1. BaLaF5 (P4/mmm, no. 123): r2SCAN calculated E_g^dir 6.29 eV